Computed values

Ru on Si's site in Si2CN4 in Aea2 was studied in HSE06 hybrid DFT, where its nearest-neighbor Ru-N distance (charge state -2) equals 2.03 Å, its magnitude of the Ru displacement from its lattice site for defect charge -2 equals 0.50 Å, its nearest-neighbor Ru-N distance (charge state -3) equals 1.93 Å and its magnitude of the Ru displacement from its lattice site for defect charge -3 equals 0.81 Å.